Simulation summary

formula  space group  system  functional  average volume per atom [Å3/atom]
copper palladium oxide CuPdO₂  #98  -  r²SCAN+U  11.6
ordered Sr₄BeGe₀.₅Si₂.₅B₂O₁₄  #1  spin polarisation off  r²SCAN  12.2
HfCl2  P63/mmc  -  r²SCAN+D4  21.2
Ag₆O₁₂S  #216  -  r²SCAN  12.6